formula & symmetry & system & theory & remark & surface energy per unit area [J/m²] \\
\hline
Zr$_2$Si & I4/mcm & (101) surface plane & DFT-r2SCAN & - & 2.1 \\
PrOs2 & Fd-3m & (331) surface & r2SCAN+rVV10 & perhaps lowered by a distortion & 2.0 \\
Mg$_2$AsN$_3$ & Cmc2$_1$ & (001) surface plane & DFT-r2SCAN & may be polar & 1.8 \\
ScNi4As2 & R-3m & (01-18) surface, no spin & DFT-r2SCAN & - & 1.4 \\
ReOsSi$_2$P & Pbcn & (101) surface plane & DFT-r2SCAN & - & 2.4 \\
CuBeGePN4 & I-4 & (112) surface & DFT-r2SCAN & may be polar & 2.0 \\
MnCoAs$_2$ & P$\bar{3}$m1 & (01$\bar{1}$1) surface plane & DFT-r2SCAN & - & 1.0 \\
In$_4$Ga$_2$O$_9$ & Cmcm & (010) surface plane & DFT-r2SCAN & - & 1.2 \\
CsPtGa$_2$ & P$\bar{3}$m1 & (0001) surface plane & r2SCAN+rVV10 & - & 0.2 \\
Ti2Cu2GeSi & Pmn21 & (011) surface & DFT-r2SCAN & - & 2.0 \\
Ag2ZnSiSe4 & I222 & (100) surface & r2SCAN+rVV10 & - & 0.2 \\
Y3Ni2RhSb3 & I-4m2 & (001) surface, no spin & DFT-r2SCAN & - & 1.1 \\